Simulation summary

a collision-limit estimate on ωB97M(2)//PBE0-D3(BJ) with Lindemann falloff predicts that the gas-phase reaction Ru(CH2CHCHCH2)(PhEt) → Ru(CH2CHCHCH2) + PhEt (PhEt: ethylbenzene) (remark: not checked against measurements; far from the other functionals) has a log10 of the upper limit to the rate constant in s⁻¹ at 300 °C in 100 Pa of N₂ of -12.8.

hybrid DFT (HSE06) gives oxygen vacancy near the a-SiO₂/a-InGaZnO₄ interface (model 2) (1.8 Å into the amorphous SiO2 from interface 1, total charge 0, reaction: Si-Si + H2O → Si-OH + H-Si) (remark: one path at one site in one model; the bonds that change differ from those named; may include a change elsewhere in the stack; more than one step, with one saddle converged; not checked against measurements) a ΔETS vs. neutral site + H₂O(g) of 0.22 eV.

a collision-limit estimate on r2SCAN-D4//PBE0-D3(BJ) gives the gas-phase reaction TeCl(NHMe) → TeCl + NHMe (remark: not checked against measurements; spin-orbit coupling is treated only roughly) a log10 of the upper limit to the high-pressure-limit rate constant (s⁻¹) at 200 °C of -4.1, a log10 of the upper limit to the high-pressure-limit rate constant (s⁻¹) at 300 °C of -0.3 and a log10 of the upper limit to the high-pressure-limit rate constant (s⁻¹) at 400 °C of 2.4.

DFT (PBEsol) predicts that α-LuAlB₄ (r2SCAN structure, axes c < a < b) has a ballistic conductance per unit area across the (001) plane of 0.454 ×10¹⁵ S/m², a ballistic conductance per unit area across the (100) plane of 0.259 ×10¹⁵ S/m², a ballistic conductance per unit area across the (010) plane of 0.257 ×10¹⁵ S/m², a ballistic conductance per unit area across the (110) plane of 0.257 ×10¹⁵ S/m², a ballistic conductance per unit area across the (101) plane of 0.413 ×10¹⁵ S/m² and a ballistic conductance per unit area across the (011) plane of 0.440 ×10¹⁵ S/m².

r2SCAN+rVV10 predicts that P42/nmc tetragonal Hf₀.₅Zr₀.₅O₂, Al on 6.25% of cation sites, compensating O vacancies on 1.56% of O sites (clamped to the polar phase's (111) plane at +2% biaxial strain, in its own lowest orientation, one quasi-random Hf15Zr15Al2O63 cell) (remark: this method missed its lab check; the tetragonal cell is distorted, and is tetragonal only on average) has an orientationally averaged static dielectric constant, clamped cell of 40.4, a clamped static out-of-plane κ for a fourfold axis about 55° to the film normal of 34.0, a minimum principal static dielectric constant (clamped, constant strain) of 18.3, an intermediate principal component of the static permittivity tensor (clamped) of 40.2 and a largest principal static relative permittivity ε^S of 62.8.

DFT (r2SCAN) gives interstitial Mo in amorphous Zr₂Al₂O₇ (charge 0, mean over cells) (remark: a learned potential made the glass) a Bader charge of molybdenum (Mo) at the beginning of the diffusion hop of 0.85 e, a net magnetic moment (spin) before the hop of 0 μB, a distance between Mo and the closest neighboring atom in the initial configuration for migration of 2.10 Å and a host strain energy at the start of the migration path of 2.58 eV.

DFT-LDA predicts that wurtzite-type AlN containing Si at 6.25% of cation sites and charge-balancing cation vacancies at 2.08% of cation sites ((0001) film at +1% biaxial strain, one quasi-random Al44Si3N48 cell) (remark: not checked against measurements) has a unit-cell parameter a of 3.111 Å and a c of 4.907 Å.

detailed balance with unit sticking on rev-vdW-DF2 predicts that Co/Si-terminated CoSi₂(110) with adsorbed cyclo-CH(SiCl₃)CHCHCHCH (remark: this method missed its lab check on binding energies) has a log10 of the rate constant for desorption in s⁻¹ at 200 °C of 3.6, a log10 of the rate constant for desorption in s⁻¹ at 300 °C of 6.3 and a log10 of the rate constant for desorption in s⁻¹ at 400 °C of 8.3.

transition-state theory with Eckart tunneling on ωB97M-V//ωB97X-D3(BJ) predicts that the insertion reaction SiH₂Cl₂ + SiCl₂ → SiH₂ClSiCl₃ in the gas phase (remark: this method missed its lab check on rates; may be far slower at low pressure) has a log10 k at 100 °C (high-pressure limit, k in cm³ molecule⁻¹ s⁻¹) of -21.9, a log10 k at 200 °C (high-pressure limit, k in cm³ molecule⁻¹ s⁻¹) of -20.4, a log10 k at 300 °C (high-pressure limit, k in cm³ molecule⁻¹ s⁻¹) of -19.3 and a log10 k at 400 °C (high-pressure limit, k in cm³ molecule⁻¹ s⁻¹) of -18.6.

optB88-vdW on rev-vdW-DF2 geometries predicts that an ordered monolayer of the carboxylic acid C11H5F17O2 (R-COOH → RCOO* + H*, R = 1H,1H,2H,2H-perfluorodecyl, H* on a surface anion) on bare anatase TiO2(101) (remark: not checked against measurements; a small difference, which magnifies errors) has an energy change per molecule added on taking the packing density from 2.07 to 2.58 per nm² (negative if energy is released) of -2.8 eV and an energy change per molecule added on taking the packing density from 2.58 to 3.45 per nm² (negative if energy is released) of -2.1 eV.

ωB97M-V//ωB97X-D3(BJ) predicts that dissociative electron attachment to gas-phase AlBr₃(C₂H₄) yielding Br⁻ and AlBr₂(C₂H₄) (remark: not checked against measurements) has a thermochemical threshold Eth(0 K) of 0.42 eV.

r2SCAN+rVV10 predicts that an O atom (bonded to C and Si, and to Si of the surface) of intact adsorbed Si(OEt)4 on bare Si(100), with buckled dimers (p(2×2)) (coverage 0.85 per nm²) (remark: at best metastable, as a reacted form is lower) has a r(O-C) of 1.50 Å, a r(O-Si) of 1.72 Å, a distance from adsorbate O to the bonded surface Si atom of 1.87 Å and a vertical distance above the highest heavy atom of the adsorbate-free surface of 1.3 Å.